When gaseous Cr(C2H4)(CO)5 (name: pentacarbonyl(ethylene)chromium) is calculated with ωB97M-V without VV10//ωB97X-D3(BJ), the electric dipole moment is 2.45 D.
When gaseous WO(CH3C(O)O)Cl3 is calculated with ωB97X-D3(BJ), the electric dipole moment is 3.28 D.